1. glassy In–Si–Zn–Hf–O (14.5 at.% In, 11 at.% Si, 10.6 at.% Zn, 3.1 at.% Hf and 60.7 at.% O): r2SCAN+rVV10 (remark: a learned potential made the glass) material density 5.533 g/cm3, Young's modulus 101 GPa, average cation coordination number 4.88, avg. bond length 1.998 angstrom, formation energy per atom (E_form) -2.31 eV atom⁻¹
2. melt-quenched amorphous CoTa (atomic ratio Co:Ta = 86:14): r2SCAN (remark: a learned potential made the glass) material density 10.67 g/cm3, average CN 12.5, avg. bond length 2.565 angstrom, formation energy per atom (E_form) 0.0691 eV atom⁻¹
3. amorphous Zn53Ge25Ga13Sn9 oxide: r2SCAN+rVV10 (remark: a learned potential made the glass) material density 5.240 g/cm3, Young's modulus 87.7 GPa, average cation coordination number 4.45, avg. bond length 1.930 angstrom, formation energy per atom (E_form) -1.70 eV atom⁻¹
4. glassy Si–B–O–N (27.7 at.% Si, 9.2 at.% B, 51.1 at.% O and 12 at.% N): r2SCAN+rVV10 (remark: a learned potential made the glass) material density 2.261 g/cm3, Young's modulus 80.0 GPa, average cation coordination number 3.72, avg. bond length 1.599 angstrom, formation energy per atom (E_form) -2.45 eV atom⁻¹
5. glassy GeSbTeSe (atomic ratio Ge:Sb:Te:Se = 22:10:29:39): r2SCAN+rVV10 (remark: a learned potential made the glass) material density 4.894 g/cm3, Young's modulus 17.3 GPa, average CN 2.59, avg. bond length 2.555 angstrom, formation energy per atom (E_form) -0.104 eV atom⁻¹
6. amorphous Si79B21 oxynitride with 47% N: r2SCAN+rVV10 (remark: a learned potential made the glass) material density 2.583 g/cm3, Young's modulus 133 GPa, average cation coordination number 3.78, avg. bond length 1.643 angstrom, formation energy per atom (E_form) -1.87 eV atom⁻¹
7. amorphous Ta63Ti27Nb10 oxide: r2SCAN+rVV10 (remark: a learned potential made the glass) material density 6.392 g/cm3, Young's modulus 93.5 GPa, average cation coordination number 5.67, avg. bond length 1.955 angstrom, formation energy per atom (E_form) -3.07 eV atom⁻¹
8. amorphous Hf52Al31Si17 oxide: r2SCAN+rVV10 (remark: a learned potential made the glass) material density 6.656 g/cm3, Young's modulus 145 GPa, average cation coordination number 5.46, avg. bond length 1.974 angstrom, formation energy per atom (E_form) -3.43 eV atom⁻¹